First-principles data

crystal  symmetry  theory  na(589 nm)  refractive index n along [010] at λ = 589 nm  nc(589 nm)
NaPbBr2Cl  Cmcm, #63  r²SCAN shifted to the HSE06 gap + SOC  2.21  2.12  2.28